compound; system; functional; remark; result
interstitial H atom near the interface of an Al2O3 layer on Ge(001); interface 2 (lower (001) face of Ge, against Al2O3), 6.8 Å into the Ge, coordinated by 2 Ge in charge state +1 and by 1 Ge in charge state -1; r²SCAN; "one site in one model; the same calculation in HSE06 missed its lab check"; (+1/-1) charge transition level above the Ge VBM 0.17 eV
a Ge vacancy near the interface of HfO2 on Ge(001); 7.5 Å into the Ge from interface 1, the upper (001) face of Ge against HfO2, at a site bonded to 4 Ge; r²SCAN; "one site in one model; one charge is only metastable; includes a wider rearrangement of the stack; a nearby site is lower; a lower state of another sort isn't counted; the same calculation in HSE06 missed its lab check"; (+1/0) charge transition level above the Ge VBM -0.47 eV
an O vacancy near the interface of GeO2 on Ge(001); 0.4 Å into the amorphous GeO2 from interface 1; HSE; "one site in one model; a metastable level; this method missed its lab check"; (-1/-2) charge transition level above the Ge VBM 0.56 eV